{"compound": "a bilayer of α-In2Se3-type Al2Se3 (fourfold side down) on α-In2Se3-type Al2Se3 (fourfold side up) in AcBbA BcCaB stacking", "system": "sites lettered from the bottom, anions in capitals", "method": "rev-vdW-DF2 with spin-orbit coupling", "remark": "not checked against measurements", "mean electrostatic potential at the upper layer's atoms minus the lower's [mV]": 0.9}
{"compound": "180°-rotated CaBr2 homobilayer of CdI2 type in the AbC AcB stacking", "system": "sites lettered from the bottom, anions in capitals", "method": "rev-vdW-DF2 with spin-orbit coupling", "remark": "not checked against measurements", "mean electrostatic potential at the upper layer's atoms minus the lower's [mV]": -33.0}